{"compound": "Ag2I4BrCl", "space_group": "Pm", "method": "DFT (r2SCAN)", "mean bond length between the Ag site and its 4 nearest neighbours [Å]": 2.737}
{"compound": "Fe4CoNi15", "space_group": "P4/mmm", "method": "DFT (PBEsol)", "cell parameter a [Å]": 3.480, "unit-cell parameter c [Å]": 17.47, "calculated density [g/cc]": 9.128, "mean nearest-neighbour distance [Å]": 2.459, "minimum distance from Ni to its nearest neighbors [Å]": 2.456, "maximum first-shell Ni–neighbour separation r_max [Å]": 2.469}
{"compound": "C2H6Hg", "space_group": "P21/c", "system": "under +1.12% shear between [001] and [010]", "method": "rVV10", "remark": "doubtful", "hole effective mass (harmonic mean over directions) [m_e]": 2.052}
{"compound": "Ag2Al", "space_group": "Cmmm", "system": "+0.5% uniaxial deformation along [010]", "method": "EAM (force field)", "remark": "doubtful: it relaxed to a cell whose proportions differ from the given one's by over 8%", "elastic strain energy [meV/atom]": 0.068, "uniaxial stress (tension positive) [GPa]": 0.261}